Calculations on a (1 0 0) slab of tetragonal Fr2SnI4 in I4/mmm (film thickness 12.3 Å) with HSE06 yield an ionization energy of 4.99 eV.

Calculations on a (11-20) slab of rhombohedral LiSn3BiTe5 in R3m (film thickness 8.8 Å) with N12 yield an ionization energy of 4.27 eV.

With PBEsol, we obtain for a (11-20) slab of rhombohedral Pb3Sn2Se2Te3 in R3m (film thickness 4.4 Å) an ionization energy of 4.66 eV.

Calculations on a (10-10) slab of trigonal Pb3Sn3S2Se4 in P-3m1 (film thickness 3.6 Å) with LDA yield an ionization energy of 4.85 eV.

With N12, we obtain for a (1 0 0) slab of tetragonal MgZn2WN4 in I-42m (film thickness 7.0 Å) an ionization energy of 5.52 eV.

With r2SCAN, we obtain for a (100) film of Al2BP3 (about 7 Å thick (on the ordered crystal's own axes), with Sb for the outermost P) an ionization energy of 5.12 eV.

With HISS, we obtain for a (1 1 0) slab of vacancy-ordered double perovskite rubidium hexabromopalladate(IV) (film thickness 14.6 Å) an ionization energy of 7.67 eV.

Calculations on a (11-20) slab of rhombohedral In5N2As2Sb in R3m (film thickness 6.0 Å) with HSE06 yield an ionization energy of 5.02 eV.